DFT results

InPt₃Sr₂Zn₄ (C222), point defect Cd(Zn) (site 1 of 3), on 1 of 12 sublattice sites
functional: r²SCAN
energy of substitution: 0.4 eV

Sn3Te (P4/mmm), I substituting for Te, 1 in 8
functional: HSE06
energy of substitution: 0.5 eV

Ca3PtNi8 (R-3m), Ba substituting for Ca (20-fold site), 1 in 9
functional: r²SCAN+rVV10
remark: doubtful: it includes the strain energy of another functional's geometry
energy of substitution: 1.2 eV

AgCuIn2Te4 (I-42m), Cd substituting for Ag, 1 in 4
functional: vdW-DF3-opt2
remark: doubtful: it includes the strain energy of another functional's geometry
energy of substitution: -0.2 eV

Ca2AgZn2P3 (P63/mmc), S substituting for P (4-fold site), 1 in 18
functional: r²SCAN
energy of substitution: -0.2 eV

gray tin (Sn), point defect Ir(Sn), on 1 of 32 sublattice sites
functional: PBEsol
energy of substitution: 1.4 eV

NbWS4 (Cm), Ta substituting for Nb (site 1 of 2), 1 in 6
functional: MACE-MPA-0 (machine-learned potential)
remark: doubtful: it includes the strain energy of another functional's geometry
energy of substitution: -0.3 eV

BaZn3Ga4 (P4/mmm), Pb substituting for Ga, 1 in 16
functional: r²SCAN+SOC
energy of substitution: 0.3 eV

AuC₂K (P4/mmm), point defect Ag(Au), on 1 of 8 sublattice sites
functional: PET-OMat-S (machine-learned potential)
energy of substitution: 0.8 eV

SrPd2GeP (I4mm), Cd substituting for Pd, 1 in 10
functional: rev-vdW-DF2
remark: doubtful: it includes the strain energy of another functional's geometry
energy of substitution: 1.0 eV

CaHf₄O₁₂Sr₃ (Pm), point defect Ti(Hf) (site 2 of 2), on 1 of 8 sublattice sites
functional: HSE06
remark: doubtful: it includes the strain energy of another functional's geometry
energy of substitution: 1.2 eV

delafossite AgInO₂, point defect Au(In), on 1 of 7 sublattice sites
functional: HSE06
remark: doubtful: it includes the strain energy of another functional's geometry
energy of substitution: 5.6 eV

MgO₈Zn₇ (R3m), point defect Sn(Zn) (site 4 of 7), on 1 of 21 sublattice sites
functional: r²SCAN+rVV10
energy of substitution: 1.9 eV

As₃In₇P₃Sb (Imm2), point defect Se(P) (site 2 of 3), on 1 of 6 sublattice sites
functional: PET-OMAD-S (machine-learned potential)
energy of substitution: -0.4 eV

RuCoGaGe (F-43m), Si substituting for Ga, 1 in 8
functional: PBEsol
energy of substitution: -0.3 eV

Ga2S3 (Cm), Zn substituting for Ga (site 4 of 4), 1 in 12
functional: MACE-MPA-0 (machine-learned potential)
energy of substitution: 0.2 eV

CuHfPd₂ (Pmmn), point defect Zr(Hf), on 1 of 8 sublattice sites
functional: HSE06
energy of substitution: 0.0 eV

AlB2-type B₂Ta (P6/mmm), point defect Ti(Ta), on 1 of 8 sublattice sites
functional: PBEsol
energy of substitution: -1.5 eV

As₄HfNi₃PdTiZr (P1), point defect Si(As) (5-fold site), on 1 of 12 sublattice sites
functional: PBEsol
energy of substitution: 0.4 eV

wurtzstannite Cu₂S₄SnZn, point defect Br(S) (site 1 of 3), on 1 of 16 sublattice sites
functional: LDA
remark: doubtful: it includes the strain energy of another functional's geometry
energy of substitution: 0.7 eV

CdMg₆O₈Zn (Cmmm), point defect Sb(Mg) (site 2 of 2), on 1 of 12 sublattice sites
functional: PET-OMat-S (machine-learned potential)
energy of substitution: 6.5 eV

stannite Ag₂S₄SnZn, point defect Pb(Ag), on 1 of 8 sublattice sites
functional: revTPSS
remark: doubtful: it includes the strain energy of another functional's geometry
energy of substitution: 0.4 eV

CaFeNiSi₂ (I4̄m2), point defect Mo(Fe), on 1 of 5 sublattice sites
functional: LDA
remark: doubtful: it includes the strain energy of another functional's geometry
energy of substitution: 1.0 eV

1T-S₂Ta, point defect Ge(Ta), on 1 of 9 sublattice sites
functional: r²SCAN+D3(BJ)
energy of substitution: 2.6 eV

Zr2TiNbN4 (P4mm), O substituting for N (next to 4 Nb, 1 Ti and 1 Zr), 1 in 16
functional: HSE06
energy of substitution: -0.9 eV

CaCd₂Cs₂O₄ (C2/m), point defect S(O) (6-fold site), on 1 of 12 sublattice sites
functional: PBEsol
energy of substitution: 1.3 eV

Ir2RhGa4 (I4/mmm), Ag substituting for Rh, 1 in 4
functional: BEEF-vdW
remark: doubtful: it includes the strain energy of another functional's geometry
energy of substitution: 1.9 eV

potassium hydride (No. 225), rubidium-on-potassium substitution, site fraction 1/16
functional: r²SCAN+D3(BJ)
remark: doubtful: it includes the strain energy of another functional's geometry
energy of substitution: 0.1 eV

LuPo (Fm3̄m), point defect Zr(Lu), on 1 of 16 sublattice sites
functional: vdW-DF2
remark: doubtful: it includes the strain energy of another functional's geometry
energy of substitution: 1.1 eV

Y4RhAl (F-43m), Tl substituting for Al, 1 in 4
functional: optB88-vdW
remark: doubtful: it includes the strain energy of another functional's geometry
energy of substitution: 0.2 eV

Pt₆ScZn (P4/mmm), point defect Mg(Zn), on 1 of 4 sublattice sites
functional: PBEsol
energy of substitution: -0.9 eV

Nb₄RhTi₄ (I4/mmm), vanadium-on-Nb substitution, on 1 of 12 sublattice sites
functional: r²SCAN+SOC
remark: doubtful: it includes the strain energy of another functional's geometry
energy of substitution: 0.1 eV